## orthorhombic ErPtSi (space group #62), (3 0 1) surface plane
r²SCAN results
surface energy: 1.67 J/m2

## rhombohedral ordered MgSe0.5S0.5 (space group #166)
r2SCAN+rVV10 results
net magnetic moment: 0.00 μB/atom

## Fe3Co4Si (space group I4/mmm)
r²SCAN results
density: 7.97 g/cm³
energy above competing phases: 13 meV/atom
cohesive energy: 5.00 eV/atom
states at Fermi level: 0.23 per eV per atom

## tetragonal V3W2 (space group #136)
r²SCAN results
volume: 14.5 Å³/atom

## Mg2ZnP2 (space group P3m1)
HSE results
calculated band gap: 1.65 eV

## 6H-A phase of Ba3NiO9Sb2, (10-11) surface plane
r²SCAN results
remark: may be polar
surface energy: 1.03 J/m2

## rhombohedral F6MgMo (space group #148)
r2SCAN+U results
bulk modulus: 22 GPa

## monoclinic NbSe4Zr (space group #10)
r2SCAN+rVV10 results
shear modulus: 28 GPa
Young's modulus: 68 GPa

## half-Heusler MnPtSn (space group #216), (3 3 1) surface plane
r²SCAN results
surface energy: 1.18 J/m2

## triclinic Li6O7Sn2 (space group #2)
DD-r2SCANH with spin-orbit coupling results
excess of the least direct gap over the band gap by DD-r2SCANH: 0.00 eV

## maleevite (B2BaO8Si2)
r²SCAN results
density: 3.75 g/cm³
energy above competing phases: -14 meV/atom
cohesive energy: 6.57 eV/atom

## GdGaSn2 (space group P4/mmm), (111) surface
r²SCAN results
work function: 3.83 eV

## tetragonal BCu2GaS4 (space group #82)
r2SCAN+rVV10 results
shear modulus: 50 GPa
Young's modulus: 130 GPa

## Ca4Bi2O (space group I4/mmm), start: HSE06
G₀W₀@HSE06 (with r2SCAN's spin-orbit coupling added) results
least direct gap by G0W0 from HSE06 with spin-orbit coupling: 1.78 eV
excess of the least direct gap over the band gap by G0W0 from HSE06 with spin-orbit coupling: 0.26 eV

## trigonal BiMg2Rh3 (space group #164), (01-12) surface plane
r²SCAN results
surface energy: 1.21 J/m2

## orthorhombic CoMnP2 (space group #31)
r²SCAN results
calculated band gap: 0.00 eV